Simulation summary

HISS run on O on N's site with added H near the interface of Al2O3 on Al0.25Ga0.75N(0001), 3.6 Å deep in Al0.25Ga0.75N, interface 1, Ga-face (0001) Al0.25Ga0.75N/Al2O3 (remark: one site in one model; shallow levels aren't counted) finished: stable charge state at the VBM of Al0.25Ga0.75N = 2 e, equilibrium charge state with EF at the conduction band edge of Al0.25Ga0.75N = 0.00 e